First-principles data

r2SCAN predicts that the (110) face of CuAl2-type FeGe2 (Ge termination above 2 Fe) has a WF of 4.66 eV.
r2SCAN gives the (10-11) surface of Hf4NbC5 (R-3m) (ending in Hf over C, Hf, C and Hf) a WF of 4.08 eV.
r2SCAN predicts that the (110) face of CeAu4Cd2 (I4/mmm) (half a plane of Au termination above 2 Cd and, on the other side, half a plane of Au termination above CeAu2) has a mean E_surf of 1.00 J m-2 and a mean tensile surface stress averaged over in-plane directions of 1.3 N/m.
r2SCAN with HSE06 band edges predicts that a missing O atom in Ga4SiO8 (C2/m) (site 4i at 0.35 0 0.54, in the growth that favours it most) (remark: further charges may be stable) has a formation energy with the Fermi level at midgap of 0.76 eV.
PBE0 gives a vacancy–vacancy defect pair (V_O–V_O) in HfZrO4 (Pc) (an ordered alloy) an association energy (energy cost of separating the pair) for V_O (q = +2) + V_O (q = +2) ⇌ (V_O–V_O) (q = +4) of -0.09 eV, an association energy (energy cost of separating the pair) for V_O (q = +1) + V_O (q = +1) ⇌ (V_O–V_O) (q = +2) of 0.03 eV, an association energy (energy cost of separating the pair) for V_O (q = 0) + V_O (q = +1) ⇌ (V_O–V_O) (q = +1) of 0.06 eV, an association energy (energy cost of separating the pair) for V_O (q = 0) + V_O (q = 0) ⇌ (V_O–V_O) (q = 0) of 0.01 eV, an association energy (energy cost of separating the pair) for V_O (q = -1) + V_O (q = -1) ⇌ (V_O–V_O) (q = -2) of 0.31 eV and an association energy (energy cost of separating the pair) for V_O (q = -2) + V_O (q = -2) ⇌ (V_O–V_O) (q = -4) of 0.32 eV.
HSE06 gives Mg substituting for Sc in Sc3GaO6 (R-3) an ε(+/2+) − Ev of 0.78 eV, an Ec − ε(+/2+) of 5.49 eV, an ε(-/+) − Ev of 1.03 eV and an Ec − ε(-/+) of 5.23 eV.
r2SCAN gives the (0001) face of CaMg2N2 (P-3m1) (Mg termination above N) a surface relaxation Δz of the outer Mg atoms (relative to the slab center, outward positive) of 0.00 angstrom.
r2SCAN gives the (010) face of Nd2NCl3 (Pbcn) (0.5 Cl (out of NCl) termination above Nd, Cl, NCl0.5 (out of NCl) and Cl, from the bulk band edges) (remark: 4f levels left out) an IP of 6.17 eV.
r2SCAN with HSE06 band edges predicts that Al substituting for Zn in ZnRhF5 (C2/c) (in the growth that favours it most) (remark: further charges may be stable) has a formation energy with the Fermi level at midgap of 0.91 eV.
HSE06 gives the (111) face of lacunar spinel AlMo4S8 (F-43m) (Al termination above S, from the bulk band edges) an IP of 6.50 eV.
r2SCAN gives the (102) face of NiSi3P4 (I-42m) (NiSi3P4 termination above NiSi3P4, from the bulk band edges) an IP of 5.15 eV.
HSE06 gives the (110) face of Ca2BiO4 (Fd-3m) (half a plane of CaO2 termination above CaBiO2, from the bulk band edges) an IP of 5.17 eV.